Calculated properties

tetragonal Sr₂MnRhO₆ [I4/m]; r²SCAN+U; interband ε2 at 3 eV: 4.7; interband ε2 at 5 eV: 3.7
orthorhombic NiIn₁₀S₁₀ [Pbam]; r²SCAN; volume: 23.8 Å3/atom